First-principles data

Ti8C3N2 (space group C2/m), Nb substituting for Ti (next to 3 C and 1 N), 1 in 16 by DFT-PBEsol → density of electronic states g(E) within roughly 0.4 eV on either side of the Fermi level 0.475 states/eV per atom
Ni7Al (space group #139), (100) face, 3.5 Å thick film by PBEsol+SOC → density of electronic states g(E) within roughly 0.2 eV on either side of the Fermi level 1.513 states/eV per atom, highest spin moment of any atom 0.688 μB, maximum absolute site-resolved orbital moment m_orb 0.069 μB
SrPd2Bi (space group #33) by DFT-r2SCAN → ΔHf -0.7 eV per atom
MgCo2B2 (space group #139), (100) face, 5.1 Å thick film by DFT (LDA) → density of electronic states g(E) within roughly 0.2 eV on either side of the Fermi level 0.498 states/eV per atom